{"compound": "Ru5CoAl4", "space_group": "P4/mmm", "method": "GGA-PBEsol", "mass per unit volume [g/cm3]": 8.630, "average nearest-neighbor distance ⟨dNN⟩ [Å]": 2.545, "lattice parameter along the a axis [Å]": 2.948, "cell length c [Å]": 14.88, "average distance from the Ru site to its 8 nearest neighbors [Å]": 2.562}
{"compound": "triclinic Cd3HgSeS3", "space_group": "P1", "method": "HSE", "mass per unit volume [g/cm3]": 5.580, "average nearest-neighbor distance ⟨dNN⟩ [Å]": 2.567, "lattice parameter along the a axis [Å]": 8.432, "lattice parameter b [Å]": 8.432, "cell length c [Å]": 8.435}
{"compound": "monoclinic La3POS2", "space_group": "C2/m", "method": "r²SCAN", "mass per unit volume [g/cm3]": 4.591, "average nearest-neighbor distance ⟨dNN⟩ [Å]": 2.679, "lattice parameter along the a axis [Å]": 18.37, "lattice parameter b [Å]": 4.145, "cell length c [Å]": 10.43, "β (conventional cell) [°]": 106.0}
{"compound": "monoclinic Co2Pt3", "space_group": "C2/m", "method": "GGA-PBEsol", "mass per unit volume [g/cm3]": 17.39, "average nearest-neighbor distance ⟨dNN⟩ [Å]": 2.614, "lattice parameter along the a axis [Å]": 8.422, "lattice parameter b [Å]": 3.771, "cell length c [Å]": 5.930, "β (conventional cell) [°]": 134.5}
{"compound": "monoclinic Cs2KAg3O6", "space_group": "C2/m", "method": "r²SCAN", "mass per unit volume [g/cm3]": 5.426, "average nearest-neighbor distance ⟨dNN⟩ [Å]": 2.264, "lattice parameter along the a axis [Å]": 10.01, "lattice parameter b [Å]": 12.12, "cell length c [Å]": 8.422, "β (conventional cell) [°]": 119.8}
{"compound": "orthorhombic PdO2F", "space_group": "C2221", "method": "GGA-PBEsol", "mass per unit volume [g/cm3]": 5.717, "average nearest-neighbor distance ⟨dNN⟩ [Å]": 1.667, "lattice parameter along the a axis [Å]": 5.624, "lattice parameter b [Å]": 6.445, "cell length c [Å]": 5.046, "average distance from the Pd site to its 4 nearest neighbors [Å]": 2.021}
{"compound": "tetragonal Ag2AuSbTe4", "space_group": "I-42m", "method": "r²SCAN", "mass per unit volume [g/cm3]": 6.626, "average nearest-neighbor distance ⟨dNN⟩ [Å]": 2.751, "lattice parameter along the a axis [Å]": 6.401, "cell length c [Å]": 12.78, "average distance from the Au site to its 4 nearest neighbors [Å]": 2.732}
{"compound": "InSc2CSn", "space_group": "P4/mmm", "method": "r²SCAN", "mass per unit volume [g/cm3]": 5.837, "average nearest-neighbor distance ⟨dNN⟩ [Å]": 2.470, "lattice parameter along the a axis [Å]": 4.585, "cell length c [Å]": 4.539, "average distance from the In site to its 2 nearest neighbors [Å]": 2.270}